{"formula": "VW2Mo", "sg": "Fm-3m", "xc": "r²SCAN", "imaginary part of the interband dielectric function at 3 eV": 23, "imaginary part of the interband dielectric function at 5 eV": 22}
{"formula": "Cu2AuZn", "sg": "P4/mmm", "xc": "r²SCAN", "principal EFG component Vzz at the Cu site [×10²¹ V/m²]": -2.31, "EFG asymmetry parameter η at the Cu site": 0.79, "absolute value of eQV_zz/h at the copper nucleus [MHz]": 12.3, "highest zero-field quadrupole resonance frequency of the Cu nuclei [MHz]": 6.75, "principal EFG component Vzz at the Zn site [×10²¹ V/m²]": 1.20, "EFG asymmetry parameter η at the Zn site": 0.00}
{"formula": "Hg7SnP4Br6", "sg": "P213", "case": "119Sn Mössbauer spectrum", "xc": "r2SCAN+rVV10", "tin isomer shift referenced to SnO2 or CaSnO3 [mm/s]": 3.66, "Sn Mössbauer ΔEQ [mm/s]": 0.83, "principal EFG component Vzz at the Sn site [×10²¹ V/m²]": -10.1, "EFG asymmetry parameter η at the Sn site": 0.00}
{"formula": "C15H15N3OS", "sg": "P-1", "xc": "r2SCAN+rVV10", "average Bader volume per C atom [Å3]": 10.3, "average Bader volume per H atom [Å3]": 5.5, "average Bader volume per O atom [Å3]": 17.0, "average Bader volume per N atom [Å3]": 12.7, "average Bader volume per S atom [Å3]": 29.8}
{"formula": "Te2SO7", "sg": "Pmn2_1", "xc": "r2SCAN+rVV10", "C11 [GPa]": 115, "C12 [GPa]": 54.3, "C13 [GPa]": 27.5, "C22 [GPa]": 97.3, "C23 [GPa]": 26.1, "C33 [GPa]": 40.9}
{"formula": "Cs2NaAl3F12", "sg": "R-3m", "xc": "r2SCAN shifted to the HSE06 gap", "direct optical absorption onset E_onset at 1 μm⁻¹ [eV]": 9.66, "calculated optical absorption onset relative to Eg [eV]": 0.21, "direct optical absorption onset E_onset at 10 μm⁻¹ [eV]": 10.65, "optical absorption coefficient for vertical transitions at a wavelength of 589 nm [per μm]": 0.00, "ideal solar cell efficiency η (thickness L = 0.5 μm, direct absorption) [%]": 0.0}
{"formula": "Mg6AgZn5", "sg": "Cmmm", "xc": "r²SCAN", "density of states at the Fermi level [per eV per atom]": 0.28}
{"formula": "fcc Pr", "sg": "Fm-3m", "xc": "r²SCAN", "bulk modulus B [GPa]": 32, "observed": "Pr (P63/mmc): bulk modulus = 30.6 GPa (measurement temperature between 1 and 300 K)"}
{"formula": "WCo3", "sg": "I4/mmm", "xc": "r²SCAN", "remark": "metallic, and in good metals electrons carry most of the heat", "Pugh ratio (K/G)": 2.03, "longitudinal elastic wave velocity (vl) [km s⁻¹]": 5.94, "speed of sound (transverse waves) [km s⁻¹]": 3.24, "average sound velocity [km s⁻¹]": 3.61, "θ_Debye [K]": 476, "lower limit of lattice thermal conductivity [W m-1 K-1]": 1.4}
{"formula": "ScMg2Au", "sg": "P4mm", "xc": "r²SCAN", "imaginary part of the interband dielectric function at 0.5 eV": 44, "imaginary part of the interband dielectric function at 0.75 eV": 37, "imaginary part of the interband dielectric function at 1 eV": 37, "imaginary part of the interband dielectric function at 1.25 eV": 31, "imaginary part of the interband dielectric function at 1.5 eV": 29, "imaginary part of the interband dielectric function at 2 eV": 17}
{"formula": "HoTiGe", "sg": "P4/nmm", "xc": "r²SCAN", "imaginary part of the interband dielectric function at 0.5 eV": 17, "imaginary part of the interband dielectric function at 0.75 eV": 16, "imaginary part of the interband dielectric function at 1 eV": 17, "imaginary part of the interband dielectric function at 1.25 eV": 22, "imaginary part of the interband dielectric function at 1.5 eV": 18, "imaginary part of the interband dielectric function at 2 eV": 18}
{"formula": "RbAgMgSe2", "sg": "Cmme", "xc": "r2SCAN+rVV10", "shear modulus [GPa]": 9.6, "Young's modulus E [GPa]": 25.4, "Poisson's ratio ν": 0.32, "ρ_calc [g/cm^3]": 4.47, "bulk modulus [GPa]": 23.4, "universal anisotropy index A^U": 0.60}